## amorphous gallium zinc oxide with an atomic Ga:Zn ratio of 5:1, Ga atom (bonded to 4 O; to 5 O without the defect; 3.70 Å from the defect) at interstitial H (charge -1; as a hydroxyl; nearest metals Ga at 2.3 Å, Ga at 2.6 Å, Ga at 2.7 Å, Zn at 3.0 Å and Ga at 3.2 Å)
LAK on r²SCAN geometries results
remark: such values missed their lab check; a learned potential made the glass; metals trap two of the electrons; includes a lasting rearrangement of the glass
nuclear quadrupole coupling constant C_Q of ⁷¹Ga: -19.8 MHz

## amorphous Ga2O3, Ga atom (bonded to 4 O; 2.60 Å from the defect) at interstitial H (charge -1; as H on metal; nearest metals Ga at 1.5 Å, Ga at 2.6 Å, Ga at 3.4 Å, Ga at 3.4 Å and Ga at 3.5 Å)
r²SCAN results
remark: such values missed their lab check; a learned potential made the glass; usually not the lowest form at this charge
nuclear quadrupole coupling constant C_Q of ⁷¹Ga: -19.7 MHz
asymmetry parameter η of the electric field gradient tensor: 0.63

## amorphous gallium zinc oxide with an atomic Ga:Zn ratio of 2:1, Ga atom (bonded to 4 O at 1.82 to 1.86 Å) (the 3rd highest in coupling of 4 such), sample 8, generated by quenching, no defect introduced
r²SCAN with semicore states results
remark: such values missed their lab check; a learned potential made the glass; the sign means little, as η is near 1
nuclear quadrupole coupling constant C_Q of ⁷¹Ga: 12.5 MHz